{"compound": "FeB (iron monoboride)", "space_group": "Cmcm", "system": "(100) facet, 4.2 Å film", "method": "r²SCAN", "remark": "doubtful: it includes the strain energy of another functional's geometry", "surface formation energy [J/m^2]": 3.21}
{"compound": "magnesium iron oxide (Mg₂FeO₄)", "space_group": "I4₁/amd", "system": "substitutional Co impurity at the Mg site, 1 in 8", "method": "LDA+U", "electronic density of states near the Fermi level (within about 0.4 eV) [states/eV per atom]": 0.350, "spin polarisation near the Fermi level [%]": 89.70, "total spin magnetic moment of the cell [μB]": 19, "largest atomic spin magnetic moment [μB]": 4.136}
{"compound": "indium gallium aluminum phosphide (In₃GaAl₃P₇)", "space_group": "R3m", "system": "substitutional Sn impurity at the In site (site 1 of 3), 1 in 9", "method": "r²SCAN", "a [Å]": 3.994, "lattice parameter c [Å]": 69.22, "doped-site bond distance d_avg, averaged over the 4 nearest neighbours [Å]": 2.573, "ΔV_atom/V_atom [%]": 0.462}
{"compound": "Sc-Au-Ag-In compound Sc₄AuAg₂In", "space_group": "R3̄m", "system": "neutral Au vacancy defect, 32-atom cell", "method": "AM05", "electronic density of states near the Fermi level (within about 0.4 eV) [states/eV per atom]": 0.996}
{"compound": "Nb₂Si₂BiSb", "space_group": "P4mm", "method": "r²SCAN", "electronic density of states near the Fermi level (within about 0.4 eV) [states/eV per atom]": 0.241, "energy of mixing ΔE_mix (reference states: NbSiSb and NbSiBi, both in space group P4/nmm) [meV atom⁻¹]": 8.285}
{"compound": "tantalum ruthenium phosphide (TaRuP)", "space_group": "Pnma", "system": "neutral Ta vacancy defect, 24-atom cell, from the pure elements", "method": "PBEsol", "formation energy E_f [eV]": 2.66}
{"compound": "cesium magnesium silver sulfide (CsMgAgS₂)", "space_group": "Cmme", "system": "neutral Mg vacancy defect, 30-atom cell", "method": "HISS", "remark": "doubtful", "total spin magnetic moment of the cell [μB]": 2}
{"compound": "CaLaInGa", "space_group": "F-43m", "system": "(110) surface, 8.0 Å film", "method": "r²SCAN", "remark": "doubtful: the cell's symmetry or starting geometry may have kept it from a lower structure", "closest atom–atom distance [Å]": 3.195}